LDA predicts that Ga4BP5 (space group I-4, #82) has a calculated smallest direct gap of 1.890 eV.